Simulation summary

Calculations on Al3P2Sb (space group P3m1) with PBEsol yield a density of 3.164 g/cm³, a mean distance to the nearest neighbour of 2.414 Å, a lattice constant a of 4.021 Å, a lattice constant c of 9.917 Å and a mean distance from the Al site to its 4 nearest neighbours of 2.473 Å.
With LDA, we obtain for ordered GaP0.5As0.5 (space group Pm, No. 6) (+1.2% (010) biaxial strain) a lattice constant a of 6.817 Å, a lattice constant b of 3.867 Å, a lattice constant c of 9.645 Å, a density of 4.806 g/cm³, a mean distance to the nearest neighbour of 2.380 Å and a shortest distance from P to its first shell of neighbours of 2.357 Å.
With PBEsol, we obtain for Ga2AlSb3 (space group Cm) (Imm2 order) an energy relative to the Cc order of 0.046 meV/atom.
With PBE, we obtain for TiTaNbCo9 (space group Amm2, No. 38) (uniaxial strain ε = -1% along [100]) (remark: doubtful: the cells may be in different spin or electronic states, so their differences needn't come from the stated change) a magnetic moment of 0.0 μB/atom.